Mo4Ta3 (R-3m); r²SCAN; cell volume per atom 16 A^3/atom
C11H9ClN2O4 (P-1); r2SCAN+rVV10; cell volume per atom 10 A^3/atom